When C10H19NO6 (P1) is calculated with r²SCAN+rVV10, the elastic constant (C24) is 3.6 GPa, the elastic constant (C25) is 3.2 GPa, the elastic constant (C26) is -2.4 GPa, the elastic constant (C34) is 6.7 GPa, the elastic constant (C35) is 8.4 GPa and the elastic constant (C36) is 1.5 GPa.

When K2LiBO3 (C2) is calculated with DFT-r2SCAN, the field gradient Vzz (Li) is 0.28 ×10²¹ V/m², the field gradient's asymmetry (Li) is 0.32, the quadrupole coupling size (Li) is 0.268 MHz, the highest NQR line (Li) is 0.136 MHz, the field gradient Vzz (B) is 2.59 ×10²¹ V/m² and the field gradient's asymmetry (B) is 0.16.

We ran DFT-r2SCAN on ScRh3B2 (P6/mmm) and found that its elastic constant (C11) is 371 GPa, its elastic constant (C12) is 139 GPa, its elastic constant (C13) is 177 GPa, its elastic constant (C33) is 372 GPa and its elastic constant (C44) is 120 GPa.

We ran r²SCAN+U on BaFe2F7 (P2_1/c) and found that its mean Bader charge (Ba) is 1.77 e, its mean Bader charge (Fe) is 1.87 e and its mean Bader charge (F) is -0.79 e.

We ran r²SCAN+rVV10 on C6H26As2Mn3N8S6 (P-1) and found that its elastic constant (C24) is 4.3 GPa, its elastic constant (C25) is -0.7 GPa, its elastic constant (C26) is 3.1 GPa, its elastic constant (C34) is 3.0 GPa, its elastic constant (C35) is -5.6 GPa and its elastic constant (C36) is -0.2 GPa.

We ran DFT-r2SCAN on ZnIn4 (I4/mmm) and found that its elastic constant (C11) is 55.1 GPa, its elastic constant (C12) is 38.9 GPa, its elastic constant (C13) is 40.5 GPa, its elastic constant (C33) is 51.6 GPa, its elastic constant (C44) is 2.3 GPa and its elastic constant (C66) is 5.0 GPa.

When HfRh2Pt (P4/mmm) is calculated with DFT-r2SCAN, the nearest neighbours (Hf–Rh) is 2.78 Å and the nearest neighbours (Rh–Pt) is 2.78 Å.

We ran DFT-r2SCAN on Y3ZnN (Cmcm) and found that its resistivity times mean free path along worst axis is 66.1 ×10⁻¹⁶ Ω m² and its spin polarisation of current is 3 %.